* Zr6IrTe2 [No. 157], W_{Zr} (14-fold site), sublattice concentration 1/18: r²SCAN density of states N(E) averaged over approximately E_F ± 0.4 eV 0.614 states/eV per atom